Task: estimate the a tunnelling model on r2SCAN (VASP, relaxed) result for the arsenic dopant replacing silicon at site 3 of atomic plane 5 (coordinated by 4 Si) at the interface between silicon and amorphous Ti0.50Si0.50, wide sample 2.
Answer: log base 10 of the area-specific contact resistance in Ω cm² -9.49